At the r2SCAN+rVV10 level, KBa2Br5 (space group I4/mcm) shows a calculated direct gap Eg^dir of 4.69 eV. At the PBE level, Cs2Pt3Se4 (space group Fmmm) shows a calculated direct gap Eg^dir of 1.40 eV. According to PBE, Cs5GdO4 (space group R3) has a calculated direct gap Eg^dir of 1.65 eV. At the HSE06 level, MgB₂N₂ (space group #166) shows a calculated direct gap Eg^dir of 5.46 eV and a mass density of 3.44 g/cm^3.